Simulation summary

otherwise H-terminated Si(001)-2×1, band of the Ge-C stretch of CH3 bonded to Ge (mixed with the motion of the slab's own bonds; one mode per cell) at the reacting site after the step SiH3CH3(g) → SiH3* + CH3* (at the two atoms of one dimer (bare Ge and bare Ge)), 2.4 nm² cell; DFT-PBEsol (remark: not checked against measurements; the product may have lower forms; rough, from few k-points); in-plane IR intensity per cell (x + y): 5.4 km/mol